Calculated properties

With ωB97M(2)//PBE0-D3(BJ), we obtain for the gas-phase reaction Zr(NEt2)4 → Zr(NEt2)3 + NEt2 (remark: not checked against measurements) a bond dissociation enthalpy at 298 K of 371.9 kJ mol⁻¹.

With LAK ΔSCF on r²SCAN geometries, we obtain for a Ga atom (with a share of the trapped electrons; neighbours O at 1.90, 1.92 and 1.96 Å; nearest metal In at 2.70 Å; 2.69 Å from the defect) at interstitial H (charge -1; as a hydroxyl; nearest metals Zn at 2.4 Å, Zn at 2.4 Å, Ga at 2.7 Å, In at 3.0 Å and Zn at 3.4 Å) in amorphous InGaZnO4 of low density (5.24 g/cm³) (remark: not checked against measurements; a learned potential made the glass; metals trap two of the electrons, and in HSE06 such forms are almost never as stable as charge +1; includes a lasting rearrangement of the glass; without the cell's charged background, about 0.2 eV higher per unit of positive charge) a gallium 2p core-level binding energy minus its mean value in the film without defects of -0.43 eV.

With HSE06+rVV10 on r²SCAN+rVV10 geometries, we obtain for isolated Rh atom on defective free-standing ML 1T-ZrS2 (one V_S, upper S sublayer) (remark: the same calculation in r2SCAN+rVV10 missed its lab check) an E_b at the lowest-energy site, relative to the free atom (positive = bound) of 5.40 eV, a saddle-point energy for permeation relative to the free atom of -3.64 eV, a ΔE_min (ref. adatom on pristine sheet) of -1.18 eV and an energy relative to an adatom on the pristine sheet at the transition state for passing through of 0.57 eV.

Calculations on vacancy-mediated Ru diffusion in nickel monoaluminide (NiAl) (#221) (on Ni's site, paired with a vacancy of Ni, rich limits set by the pure elements or spontaneous vacancies, ignoring other compounds) with DFT-r2SCAN (remark: this method missed its lab check; diffusion in real samples may be far faster) yield an activation energy of diffusion with equilibrium vacancies, Ni-rich of 4.59 eV and an activation energy of diffusion with equilibrium vacancies, Al-rich of 3.54 eV.

With rev-vdW-DF2, we obtain for the band of the symmetric N-C stretch of CH3 bonded to N (mixed with the rock of CH3 bonded to N; one mode per cell) at the reacting site before the step O-H* + O-SiMe2(NMe2)* → (O)2SiMe2* + HNMe2 (earlier: SiMe2(NMe2)2 binds at O-H and loses NMe2 as HNMe2) on amorphous SiO2 with 4.1 OH per nm² (1.5 nm² cell) (remark: such values missed their lab check in r2SCAN+rVV10; one small patch, and a learned potential made the glass) a harmonic wavenumber of 936 cm^-1.

Calculations on a C atom (in C6O6W; bonded to O and W, and to N of the surface) of reacted W(CO)6 (turned into C6H2NO6W (with NH2 from the slab, on Si)) on β-Si3N4(0001) with 6.0 NH2 and 6.0 NH per nm² (coverage 0.67 per nm²) with PBEsol ΔSCF on r²SCAN+rVV10 geometries (remark: its lab check passed, but had no case like this; other products may be lower; less sure, as electrons probably drifted into a level that the hole pulls down) yield a C 1s BE (vs. E_vac of the adsorbate-free surface, one-point calibration to experiment) of 290.82 eV.

With DFT-PBEsol, we obtain for the band of the antisymmetric deformation of CH3 bonded to Si (mixed with the umbrella of CH3 bonded to N; 6 modes per cell) at the reacting site after the step SiMe3(NMe2) → SiMe3* + NMe2* on clean p(2×2)-reconstructed Si(100) surface with asymmetric dimers (1.2 nm² cell) (remark: the product may have lower forms) an intensity-weighted harmonic frequency ΣI_iω_i/ΣI_i of 1367 cm^-1.

With PBEsol on HSE06 geometries, we obtain for interstitial F neighboring substitutional Ge on the In site in c-indium oxide (charge +1, spin 1/2, on the In site with 6 O at a mean 2.18 Å, about C1 symmetry, nucleus: In with 6 O at 2.12 to 2.31 Å, 4.45 Å from the atom with the most spin) (remark: a lower, rearranged state exists; the isotropic part lacks core polarization) a ¹¹⁵In isotropic hyperfine constant of -46.6 MHz and a ¹¹⁵In dipolar hyperfine coupling T (A∥ = A_iso + 2T) of 4.93 MHz.

Calculations on the Si(SiH3)3-H + ClO⁻ reaction (aqueous Si-H oxidation, cluster model of Si) (3 further explicit waters, etchant at 1 mol/L, multistep oxidation) with ωB97M-V/SMD//B3LYP-D4 (remark: this method missed its lab check) yield a gas-phase ΔE_el part of the activation Gibbs energy at 25 °C of -21.8 kJ mol⁻¹, a continuum solvation correction ΔΔG_solv to the free-energy barrier at 25 °C of 62.5 kJ mol⁻¹, a vibrational zero-point term in the activation Gibbs energy at T = 25 °C of 2.1 kJ mol⁻¹, a thermal correction to ΔH‡ at 25 °C (ZPE not included) of 0.8 kJ mol⁻¹ and an entropic barrier −TΔS‡ at 25 °C of 54.5 kJ mol⁻¹.

With rev-vdW-DF2//r²SCAN+rVV10, we obtain for the reaction Y* + 3 F* + Sn(acac)2(g) → Y vacancy + YF2(acac)(g) + SnF(acac)(g) at a top Y atom (originally bonded to 8 F) on YF3(010) facet (1.66 nm² cell) (remark: r2SCAN+rVV10 missed its lab check on which materials etch) an energy of the overall reaction per atom removed of 4.59 eV.

With r²SCAN on r²SCAN+rVV10 geometries, we obtain for one He atom in phosphorus-doped oxide (PSG) with 1 P per 8 Si (Si32P4O74 cell) (at one cell's lowest site, centred 2.97 Å from the nearest atom of the undisturbed glass, closest contact He to O 2.98 Å) (remark: not checked against measurements; the glass is a bond-switching model) a binding energy of the dissolved species in the host (free gas as zero, negative if bound) of 0.00 eV.

Calculations on HCOOH adsorbed on diamond(100)-(2×1), with one H on each dimer atom (coverage 0.99 per nm², intact) with rev-vdW-DF2//r²SCAN+rVV10 (remark: not checked against measurements) yield an electronic adsorption energy ΔE_ads, exothermic negative of -0.20 eV.

Calculations on c-Si (Fd-3m) at a substitutional C doping level of 3.9×10²⁰ cm⁻³ (atomic fraction 0.781%) (periodic array of neutral dopants, at the undoped r2SCAN lattice, no spin-orbit coupling) with LAK on r²SCAN geometries (remark: not checked against measurements) yield a cell volume times rms matrix element of the dopant potential between conduction states separated by 0.58 Å⁻¹ and lying 0.04 eV from the band edge of 33 eV Å³.

Calculations on Mg/Ta co-substituted wurtzite AlN with cation-site fractions of 25% Mg and 12.5% Ta ((0001) film at -3% biaxial strain, one quasi-random Al30Mg12Ta6N48 cell, single domain) with DFT (LDA) (remark: the same calculation in r2SCAN+rVV10 missed its lab check) yield a d33,f (clamped film, out-of-plane) of 4.83 pm/V.

With harmonic transition-state theory on RPBE//rev-vdW-DF2, we obtain for the CoHCl* + H* → CoCl* + H2* step on the (0001) surface of Co (remark: only an estimate, as no saddle converged) a log10 of the forward rate constant in site⁻¹ s⁻¹ at 200 °C and unit coverages of 7.2, a log10 of the forward rate constant in site⁻¹ s⁻¹ at 300 °C and unit coverages of 8.5, a log10 of the forward rate constant in site⁻¹ s⁻¹ at 400 °C and unit coverages of 9.4 and a base-10 logarithm of the per-site reverse rate constant in s⁻¹ at 300 °C and unit coverages of 11.4.

Calculations on anatase TiO2 co-doped with 1 Al on Ti and 1 Cl on O sites per 16 formula units (lowest arrangement found, stress-free, space group P1, the ideal anatase cell's axes a ≤ b) with PBEsol on r²SCAN+rVV10 geometries (remark: this method missed its lab check) yield an ion-clamped dielectric constant in the a direction of 6.66, an electronic dielectric constant ε_∞ along b of 6.52 and an optical permittivity ε_∞ along c of 6.10.

Calculations on SiH2 adsorbed on Si/Ti-terminated C54-TiSi2(131) (axes a < b < c) with rev-vdW-DF2 (remark: this method missed its lab check) yield a formation energy referenced to gas-phase SiH4 and H2 of -1.27 eV.

With r²SCAN with HSE06 band edges, we obtain for substitutional In on the Hf site in baddeleyite-type hafnium oxide (in the growth that favours it most, with chemical potentials relative to the elements of -2.98 eV for In and -9.21 eV for Hf) (remark: the defect may not keep this charge in a larger cell; not checked against measurements) a charge-state -2 formation energy (E_F at the VB maximum) of 9.02 eV.

Calculations on interstitial Zn in hexagonal boron nitride (with the pure elements as reservoirs) with DFT-HSE06 (remark: a lower state may be missing; not checked against measurements) yield a defect formation energy at mid-gap of 4.88 eV, a q minimizing the formation energy E_f(q) at E_F = E_g/2 above the VBM of 1 e, a charge-state +2 formation energy (E_F at the VB maximum) of -0.28 eV, a charge-state +1 formation energy (E_F at the VB maximum) of 2.13 eV, a charge-state 0 formation energy (E_F at the VB maximum) of 5.10 eV and a charge-state -1 formation energy (E_F at the VB maximum) of 10.27 eV.

With transition-state theory on rev-vdW-DF2//r²SCAN+rVV10, we obtain for bis(cyclopentadienyl)ruthenium adsorbed on amorphous TiO2 with 4.1 OH per nm² (1.46 nm² cell, gas at 10 Pa) (remark: not checked against measurements; one patch of a glass that a learned potential made) a log10 of the equilibrium site occupancy (fraction of sites) by the intact molecule at 250 °C, neglecting reactions of -4.4.

Calculations on the asymmetric Σ75 CSL boundary (3 -4 0)/(2 -11 10) (52.2°) with S solute atoms in BCC Mo (lowest arrangement found, 5.37 solute atoms per nm²) with LAK + Landauer transport (remark: the same calculation in r2SCAN missed its lab check on pure metals' clean boundaries; the solute changed the boundary's structure; a lower structure may exist) yield a segregation-induced change in GB specific resistance of 0.308 fΩ m², an areal resistance of 1.31 fΩ m², a mean reflection coefficient for electrons arriving from the (3 -4 0) grain of 60.1 %, a mean reflection coefficient for electrons arriving from the (2 -11 10) grain of 59.4 % and a Landauer G/A of 0.4573 ×10¹⁵ S/m².

With scalar-relativistic PBE0, we obtain for the Sr + Sr system (two neutral atoms in free space) (lowest electronic state found, relative to the separate atoms) (remark: not checked against measurements) an E_int at R = 0.7 Å of 723.6 eV, an E_int at R = 0.8 Å of 461.0 eV, an E_int at R = 0.9 Å of 306.0 eV, an E_int at R = 1 Å of 207.2 eV, an E_int at R = 1.1 Å of 143.3 eV and an E_int at R = 1.2 Å of 100.1 eV.

Calculations on an O atom (in C5H6OZr; bonded to H and Zr, and to Zr of the surface) of the adsorbed product of the step (O)2Zr(C5H5)(NMe2)* + H2O → (O)2Zr(C5H5)(OH)* + HNMe2 (earlier: ZrCp(NMe2)3 binds at O-H and loses NMe2 as HNMe2, then the grafted group loses NMe2 as HNMe2 to another O-H) on hydroxylated monoclinic ZrO2 (-111) facet with 4.5 μ-OH groups per nm² (coverage 0.75 per nm²) with r²SCAN ΔSCF on r²SCAN+rVV10 geometries (remark: not checked against measurements; the product may have lower forms) yield an O 1s binding energy shift relative to O bonded to 2 H in gas-phase H2O of -4.08 eV, an initial-state O 1s chemical shift referenced to O bonded to 2 H atoms in the free H2O molecule of -0.62 eV and an O 1s core-level shift minus its initial-state part, relative to O bonded to 2 H in gas-phase H2O of -3.46 eV.

With RPBE on r²SCAN geometries, we obtain for vacancy-mediated Sn diffusion in tungsten disilicide (WSi2) (#139) (on Si's site, paired with a vacancy of Si) (remark: the same calculation in r2SCAN missed its lab check; may not be converged with the cell's size) an activation energy of diffusion at a fixed vacancy concentration of 0.33 eV.